Computed values

We ran r²SCAN+rVV10 on BaNiO3-type BaTiS3 and found that its Ti quadrupolar asymmetry parameter ηQ is 0.00 and its quadrupolar coupling constant CQ for ⁴⁹Ti is 13.61 MHz.

We ran r²SCAN+rVV10 on Ba2TiTaS6 (P-3m1) and found that its Ti quadrupolar asymmetry parameter ηQ is 0.00 and its quadrupolar coupling constant CQ for ⁴⁹Ti is 31.12 MHz.

When 1T-LiTiS2 (P-3m1) is calculated with r²SCAN+rVV10, the Ti quadrupolar asymmetry parameter ηQ is 0.00 and the quadrupolar coupling constant CQ for ⁴⁹Ti is 13.67 MHz.